Simulation summary

LaGaOSe2 in Pca21, No. 29
functional: r2SCAN meta-GGA
highest polar longitudinal frequency: 502 cm-1

Cu(C4H4N2)(SCN) in P21, No. 4
functional: r2SCAN and r2SCAN+rVV10
highest polar longitudinal frequency: 3210 cm-1

ordered AgGaTe1.5S0.5 in C2, No. 5
functional: r2SCAN and r2SCAN+rVV10
highest polar longitudinal frequency: 343 cm-1

AuInS2 in Ibam, No. 72
functional: r2SCAN and r2SCAN+rVV10
highest polar longitudinal frequency: 334 cm-1